Calculated properties

(2×1)-reconstructed Ge(100) surface with one SH/H pair on every dimer and all SH on the same side of the row, etch step (*Ge)2(*GeH)Ge(SH) + HF(g) → (*Ge)2(*GeH)GeF + H2S(g) (HF replacing SH), at the Ge that loses its 2.27 Å bond, starting from S at 2.27 Å and Ge at 2.45, 2.46, 2.51 Å, 1.28 nm² surface cell by RPBE//r2SCAN+rVV10 (remark: not checked against measurements) → adsorption energy E_ads before reaction (negative = exothermic) -0.17 eV, energy of reaction for infinitely separated reactants and products -0.02 eV, relative energy of the adsorbed product state (separated reactants = 0) 0.30 eV, desorption energy of the gas-phase product -0.33 eV
a-SiO2 surface at a coverage of 4.1 F nm⁻², etch step (*O)2SiF2 + HF(g) → (*O)SiF3 + *OH (HF breaking the Si-O back bond; once the site has reacted with 1 HF), at the Si atom initially bonded to two F (1.56, 1.57 Å) and two O (1.60, 1.60 Å), 1.60 Å bond cleaved, 1.45 nm² surface cell by rev-vdW-DF2//r2SCAN+rVV10 (remark: not checked against measurements; one patch of a glass that a learned potential made; one site of one small amorphous model; the surface is metastable, as it has a lower form) → adsorption energy E_ads before reaction (negative = exothermic) -0.31 eV, reaction energy from separated reactants to product -0.33 eV, reaction energy at the most favourable site found (product relative to separated reactants) -0.63 eV